compound & symmetry & theory & remark & result \\
\hline
TbCu₃S₃ & #148 & DFT (r2SCAN) & - & average volume per atom 17.5 Å³/atom \\
CaSb₂Te₄ & #166 & DFT (r2SCAN) & - & shear modulus of elasticity 15 GPa; elastic modulus (E) 37 GPa \\
Hf2CdC & P63/mmc & DFT (r2SCAN) & - & average volume per atom 17.5 Å³/atom \\
NbVO₅ & #9 & DFT (r2SCAN) & without LO-TO splitting & maximum zone-center phonon frequency (no LO-TO splitting) 1012 cm^-1 \\
BiCuW₂O₈ & #2 & r2SCAN+rVV10 & - & magnetic moment 0.00 μ_B/atom \\
clinopyroxene CaCoGe₂O₆ & - & r2SCAN+U & - & shear modulus of elasticity 51 GPa; elastic modulus (E) 133 GPa \\
Cu₂ZnIn₂S₅ & #20 & DFT (r2SCAN) & - & shear modulus of elasticity 29 GPa; elastic modulus (E) 77 GPa \\
α-PdSn₂ & - & r2SCAN+rVV10 & - & density 8.84 g cm⁻³; energy relative to the most stable decomposition products -12 meV per atom; cohesive energy per atom 4.16 eV/atom; DOS(E_F) 0.34 per eV per atom \\